Simulation summary

When F migration by the interstitial mechanism in WC in P-6m2 (on the way F takes a site of C and pushes that atom out, in the fastest direction, along [001], under 1 bar each of HF and H2, as if the solution stayed dilute and no compound formed) is calculated with PBEsol + harmonic transition-state theory on rescaled r2SCAN geometries and vibrations (remark: not checked against measurements; a lower path may have been missed), the log10 P (permeability in atoms/m/s, T = 100 °C) is -101.4, the log10 P (permeability in atoms/m/s, T = 400 °C) is -48.2 and the log10 P (permeability in atoms/m/s, T = 800 °C) is -23.5.
We ran r2SCAN+rVV10 + harmonic transition-state theory on rescaled r2SCAN geometries and vibrations on N interstitial migration in nickel disilicide (NiSi2) in Fm-3m (exposed to N2 at 1 bar, extrapolated from infinite dilution, ignoring compound formation) (remark: not checked against measurements) and found that its log10 P (permeability in atoms/m/s, T = 100 °C) is -5.6, its log10 P (permeability in atoms/m/s, T = 400 °C) is 5.4 and its log10 P (permeability in atoms/m/s, T = 800 °C) is 10.4.
When Br interstitial migration in TiAlN2 in I4_1/amd (resting configuration: Br substituting for N, displaced N atom pushed off its site, maximum-diffusivity direction within the (001) plane, P_Br2 = 1 bar, dilute solution assumed, no compound formed) is calculated with RPBE + harmonic transition-state theory on rescaled r2SCAN geometries and vibrations (remark: not checked against measurements; the small cell strains the interstitial, raising its energy; the small cell strains the saddle, raising its energy; one saddle of the network is mostly a move of host atoms, with an assumed prefactor; a lower path may have been missed), the log10 P (permeability in atoms/m/s, T = 100 °C) is -162.1, the log10 P (permeability in atoms/m/s, T = 400 °C) is -82.5 and the log10 P (permeability in atoms/m/s, T = 800 °C) is -45.5.
We ran RPBE + harmonic transition-state theory on rescaled r2SCAN geometries and vibrations on P interstitial migration in dititanium nitride (Ti2N) in P4_2/mnm (P on the N site with that atom kicked out in the ground state, along the fastest diffusion direction, [001], at 1 bar P2, assuming a dilute solution and no compound formation) (remark: not checked against measurements; the lowest interstitial has a host atom off its site, which may take a high barrier to reach; in the undisturbed crystal it would dissolve less, bind to vacancies more strongly and perhaps move faster; one saddle of the network is mostly a move of host atoms, with an assumed prefactor; a lower path may have been missed; reaching this path from the most stable site may cost more) and found that its log10 P (permeability in atoms/m/s, T = 100 °C) is 6.9, its log10 P (permeability in atoms/m/s, T = 400 °C) is 11.1 and its log10 P (permeability in atoms/m/s, T = 800 °C) is 13.2.
We ran r2SCAN + harmonic transition-state theory on P interstitial migration in zirconium disilicide (ZrSi2) in Cmcm (P on the Si site with that atom kicked out in the ground state, along the fastest diffusion direction, [100], PH3 and H2 at 1 bar each, assuming a dilute solution and no compound formation) (remark: not checked against measurements; one saddle of the network is mostly a move of host atoms, with an assumed prefactor; a lower path may have been missed) and found that its log10 P (permeability in atoms/m/s, T = 100 °C) is -30.7, its log10 P (permeability in atoms/m/s, T = 400 °C) is -6.8 and its log10 P (permeability in atoms/m/s, T = 800 °C) is 4.4.
We ran PBEsol + harmonic transition-state theory on rescaled r2SCAN geometries and vibrations on B interstitial migration in tungsten mononitride (WN) in Pm-3m (B2H6 and H2 partial pressures of 1 bar each, dilute-solution approximation, compound formation neglected) (remark: not checked against measurements; a lower path may have been missed; beyond the dilute limit, so only a formal value) and found that its log10 P (permeability in atoms/m/s, T = 100 °C) is -39.4, its log10 P (permeability in atoms/m/s, T = 400 °C) is -9.3 and its log10 P (permeability in atoms/m/s, T = 800 °C) is 4.8.
We ran r2SCAN+rVV10 + harmonic transition-state theory on rescaled r2SCAN geometries and vibrations on He interstitial migration in Ru2Al3 in I4/mmm (highest value over in-plane directions of (001), 1 bar of He, hypothetical dilute solution without any compound forming) (remark: not checked against measurements; reaching this path from the most stable site may cost more) and found that its log10 P (permeability in atoms/m/s, T = 100 °C) is -48.7, its log10 P (permeability in atoms/m/s, T = 400 °C) is -19.8 and its log10 P (permeability in atoms/m/s, T = 800 °C) is -6.4.
When O interstitial migration in niobium(IV) carbide (NbC) in Fm-3m (lowest-energy state has O occupying a C site with that C displaced, partial pressures of H2O and H2 both 1 bar, assuming dilute solution and no compound) is calculated with r2SCAN + harmonic transition-state theory (remark: not checked against measurements; the defect's cell may have distorted, which slightly raises its energy; reaching this path from the most stable site may cost more), the log10 P (permeability in atoms/m/s, T = 100 °C) is -47.5, the log10 P (permeability in atoms/m/s, T = 400 °C) is -17.2 and the log10 P (permeability in atoms/m/s, T = 800 °C) is -3.0.
When Ar migration by the interstitial mechanism in TaN in P-6m2 (at rest Ar takes a site of N and pushes that atom out, in the fastest direction, along [001], under 1 bar of Ar, as if the solution stayed dilute and no compound formed) is calculated with PBEsol + harmonic transition-state theory on rescaled r2SCAN geometries and vibrations (remark: not checked against measurements; the small cell strains the interstitial, raising its energy; a lower, broken-up form of the interstitial isn't counted; the small cell strains the saddle, raising its energy; a lower path may have been missed; reaching this path from the most stable site may cost more), the log10 P (permeability in atoms/m/s, T = 100 °C) is -237.2, the log10 P (permeability in atoms/m/s, T = 400 °C) is -124.8 and the log10 P (permeability in atoms/m/s, T = 800 °C) is -72.7.
When S interstitial migration in tantalum monocarbide (TaC) in Fm-3m (lowest-energy state has S occupying a C site with that C displaced, partial pressures of H2S and H2 both 1 bar, assuming dilute solution and no compound) is calculated with PBEsol + harmonic transition-state theory on rescaled r2SCAN geometries and vibrations (remark: not checked against measurements; the small cell strains the interstitial, raising its energy; the small cell strains the saddle, raising its energy), the log10 P (permeability in atoms/m/s, T = 100 °C) is -114.4, the log10 P (permeability in atoms/m/s, T = 400 °C) is -54.7 and the log10 P (permeability in atoms/m/s, T = 800 °C) is -26.9.
We ran r2SCAN + harmonic transition-state theory on Ar interstitial migration in pentatitanium trisilicide (Ti5Si3) in P6_3/mcm (maximum over directions, along [001], 1 bar of argon, treated as a dilute solid solution with no compound phases) (remark: not checked against measurements; one saddle of the network is mostly a move of host atoms, with an assumed prefactor) and found that its log10 P (permeability in atoms/m/s, T = 100 °C) is -81.5, its log10 P (permeability in atoms/m/s, T = 400 °C) is -38.7 and its log10 P (permeability in atoms/m/s, T = 800 °C) is -18.9.
We ran RPBE + harmonic transition-state theory on rescaled r2SCAN geometries and vibrations on N interstitial migration in titanium diboride (TiB2) in P6/mmm (∥ [001] (fastest axis), P_N2 = 1 bar, hypothetical dilute solid solution with no compound formed) (remark: not checked against measurements; one hop wasn't confirmed by a DFT saddle, so a barrier may be higher; reaching this path from the most stable site may cost more) and found that its log10 P (permeability in atoms/m/s, T = 100 °C) is -53.3, its log10 P (permeability in atoms/m/s, T = 400 °C) is -21.7 and its log10 P (permeability in atoms/m/s, T = 800 °C) is -6.9.